Simulation summary

Na2HgO2 in I4/mmm, Mg incorporated on the Na sublattice (MgNa), optimal growth conditions for forming the defect
functional: r²SCAN with HSE06 band edges
remark: further charges may be stable
ΔE_f(q = +1) with the Fermi energy at the VBM: -0.81 eV

tetragonal scheelite BiVO4, vacancy on the O sublattice (v_{O})
functional: r²SCAN with HSE06 band edges
remark: further charges may be stable
emission FWHM at 300 K for hole capture in charge state +1: 0.64 eV

Zn2Sn2As3N in C2, As vacancy, site 2a at 0 0.73 0, in equilibrium with the phases into which the crystal would decompose
functional: r²SCAN with HSE06 band edges
remark: further charges may be stable
ΔE_f(q = +1) with the Fermi energy at the VBM: 0.56 eV

2H-MoS2 in P63/mmc, Ti on Mo's site next to a vacancy of Mo
functional: HSE06
remark: shallow levels aren't counted
highest stable charge state: 0 e